Computed values

## Al3GaP4 (space group P-43m), interstitial arsenic atom, ordered alloy
DD-RSH-CAM results
As–P nearest-neighbour bond length for charge +1: 2.32 Å
As–P nearest-neighbour bond length for charge -1: 2.31 Å

## AlGa3P4 (space group P-43m), substitutional arsenic impurity at the gallium site, ordered alloy
DFT-HSE06 results
remark: this charge state isn't settled
As–P nearest-neighbour bond length for charge -1: 2.43 Å
displacement of As from the lattice site in charge state -1: 0.20 Å